Calculated properties

compound  functional  work of separation [J/m²]  shortest distance across [Å]  interface dipole [eV]
InGaSb2(100) [zincblende (110)] on a Sr4P2O(001) substrate  r2SCAN+rVV10  0.654  2.48  1.61